Calculated properties

NaZrSe2 (sodium zirconium selenide) (R-3m, #166); r2SCAN; volume: 23 Å^3/atom
Hg4Ga2Te6IBr (P1, #1); r2SCAN+rVV10; mass density: 6.75 g/cc; decomposition energy (negative if stable): 35 meV atom⁻¹; atomization energy per atom: 2.24 eV atom⁻¹
Sc2TeS2 (Immm, #71); r2SCAN+rVV10; net spin moment: 0.0 Bohr magnetons per atom
Tm5Lu3O12 (thulium lutetium oxide) (R-3, #148); r2SCAN; volume: 14 Å^3/atom
Li2BaW2O8 (lithium barium tungsten oxide) (C2/c, #15); HSE06; calculated energy band gap: 6.6 eV
Y2Cu3Al5 intermetallic (P4mm, #99); r2SCAN; calculated energy band gap: 0.0 eV
Zn2SiSe4 (I-42m, #121); r2SCAN+rVV10; ΔEf: -0.7 eV atom⁻¹
AgIn2AlO5 (silver indium aluminum oxide) (P-6m2, #187); r2SCAN; G: 42 GPa; elastic modulus (E): 117 GPa
RbHf6(CN2)2F21 (Cm); r2SCANh, of the electrons alone, at long wavelengths; birefringence: 0.282; refractive index n: 1.556
Mg3In2B2 (magnesium indium boride) (R-3m, #166); r2SCAN; G: 32 GPa; elastic modulus (E): 85 GPa
TiPdPb intermetallic (I-4c2, #120), (1 1 4) surface plane; r2SCAN (remark: perhaps lowered by a distortion); E_surf: 1.1 J/m²
SrTaNbO4 (Pmc21); HSE06; calculated energy band gap: 1.8 eV